Computed values

## polar orthorhombic (Pca21) HfO2 with N on 3.12% of the anion sites and compensating vacancies on 1.56% of the O sites, single-domain (111)-oriented film, -2% biaxial strain, Hf32O61N2 supercell, axis 1 along the long axis, axis 3 along the polarization referenced to fluorite
LDA results
remark: not checked against measurements
elastic stiffness constant C11: 462 GPa
elastic stiffness constant C22: 427 GPa
elastic stiffness constant C33: 421 GPa
elastic stiffness constant C23: 155 GPa
elastic stiffness constant C13: 159 GPa
elastic stiffness constant C12: 200 GPa

## reaction 13 Al(C2H5)3(g) + 3 TiF4(g) → Ti3Al(s) + 12 Al(C2H5)2F(g) + 15/2 C2H4(g) + 15/2 C2H6(g)
ωB97M(2) with measured sublimation enthalpies and rev-vdW-DF2's formation energy of the solid results
remark: the same calculation in ωB97M-V missed its lab check
enthalpy of reaction at 298 K: -1.81 eV